{"compound": "Ge3Se2O4", "space_group": "P1", "method": "AM05", "remark": "doubtful: it includes the strain energy of another functional's geometry", "energy of mixing from GeO2 and GeSe2 in the P3121 structure [meV/atom]": 68.73}